DFT results

r2SCAN run on B1 Mn3 (P42/n) finished: formation energy = -0.17 eV per atom